[r²SCAN] C14 HfAl2 (remark: +1.70 eV on another face): r²SCAN adsorption energy difference ΔE_H* − ΔE_N* = 1.36 eV
[r²SCAN] hexagonal Hf3Nb2Ga3 (P63/mcm, No. 193) (remark: +1.70 eV and +2.86 eV on other faces): r²SCAN adsorption energy difference ΔE_H* − ΔE_N* = 2.15 eV